crystal  method  remark  reaction energy E_rxn, non-interacting separate adsorbates [eV]
reaction MoH2Cp2* + O* → MoH2(Cp)* + cyclo[CH(O)CHCHCHCH]* on Mo(321)  RPBE//rev-vdW-DF2  this method puts whole depositions too far uphill  0.56
reaction CH2C(CH)CH2* + O* → CH2C(C)CH2* + OH* on the Ru(10-15) surface  rev-vdW-DF2  not checked against measurements  -0.37